Task: estimate the hybrid DFT (HSE06) result for Pb4Bi2Te2Se5 in R-3m.
Answer: theoretical layer band gap 0.98 eV

Task: estimate the r2SCAN+U result for the lanthanum iron oxide La2Fe2O7 in Fd-3m.
Answer: magnetisation 0.67 T and spin polarisation at Fermi level 100 %